Task: estimate the DFT-LDA result for HfSe2IBr (No. 5) (remark: doubtful: it includes the strain energy of another functional's geometry).
Answer: ΔH_mix relative to HfSe2I2 (C2/m) and HfSe2Br2 (C2/m) 7.836 meV/atom